{"compound": "Ti2Mo3", "space_group": "C2/m", "system": "(100) surface, 6.3 Å film", "method": "WC", "work function Φ [eV]": 3.4}
{"compound": "PtCsF6 (11-20)", "space_group": "No. 166", "system": "film 8.0 angstroms in thickness", "method": "PBEsol", "work function Φ [eV]": 7.8}